We ran RPBE on Mo grain-boundary diffusion in the (11-21)[1-100] symmetric tilt GB of HCP Ru (remark: the same calculation in r2SCAN missed its lab check) and found that its energy barrier for migration along [1-100] of the pair formed by Mo on a Ru site and a Ru vacancy is 1.37 eV and its energy barrier for migration along [11-2-6] of the pair formed by Mo on a Ru site and a Ru vacancy is 1.37 eV.